Computed values

r2SCAN predicts that TiSc2O5 (Cmc21, No. 36) has a B/G of 2.42, a longitudinal wave velocity of 8.60 km/s, a speed of sound (transverse waves) of 4.44 km/s, a v_m of 4.97 km/s, a Debye temperature of 638 K and a lower limit of lattice thermal conductivity of 1.8 W/m·K.

r2SCAN predicts that GaTa5P2 (I4/mcm, No. 140) (remark: metallic, and in good metals electrons carry most of the heat) has a B/G of 1.82, a longitudinal wave velocity of 5.24 km/s, a speed of sound (transverse waves) of 2.95 km/s, a v_m of 3.28 km/s, a Debye temperature of 391 K and a lower limit of lattice thermal conductivity of 0.99 W/m·K.

r2SCAN gives Pd6Fe2B (Fm-3m, No. 225) (remark: metallic, and in good metals electrons carry most of the heat) a B/G of 3.10, a longitudinal wave velocity of 5.03 km/s, a speed of sound (transverse waves) of 2.39 km/s, a v_m of 2.68 km/s, a Debye temperature of 332 K and a lower limit of lattice thermal conductivity of 0.94 W/m·K.

r2SCAN gives Ni4Ti3Si4 (Immm, No. 71) (remark: metallic, and in good metals electrons carry most of the heat) a B/G of 1.65, a longitudinal wave velocity of 7.66 km/s, a speed of sound (transverse waves) of 4.43 km/s, a v_m of 4.92 km/s, a Debye temperature of 626 K and a lower limit of lattice thermal conductivity of 1.7 W/m·K.

r²SCAN+rVV10 gives C8H21NO4S (P-1, No. 2) a B/G of 1.91, a longitudinal wave velocity of 3.76 km/s, a speed of sound (transverse waves) of 2.09 km/s, a v_m of 2.33 km/s, a Debye temperature of 347 K and a lower limit of lattice thermal conductivity of 1.1 W/m·K.

r²SCAN+rVV10 gives Rb2Hg3Se4 (Ibam) a B/G of 2.95, a longitudinal wave velocity of 2.36 km/s, a speed of sound (transverse waves) of 1.14 km/s, a v_m of 1.28 km/s, a Debye temperature of 123 K and a lower limit of lattice thermal conductivity of 0.27 W/m·K.

r2SCAN predicts that ZnRh4Zr2Mg (R-3m, No. 166) (remark: metallic, and in good metals electrons carry most of the heat) has a B/G of 2.50, a longitudinal wave velocity of 5.46 km/s, a speed of sound (transverse waves) of 2.79 km/s, a v_m of 3.12 km/s, a Debye temperature of 371 K and a lower limit of lattice thermal conductivity of 0.98 W/m·K.

r2SCAN gives Ga4Ir2Sc3 (C2/m, No. 12) (remark: metallic, and in good metals electrons carry most of the heat) a B/G of 2.23, a longitudinal wave velocity of 4.80 km/s, a speed of sound (transverse waves) of 2.54 km/s, a v_m of 2.84 km/s, a Debye temperature of 329 K and a lower limit of lattice thermal conductivity of 0.83 W/m·K.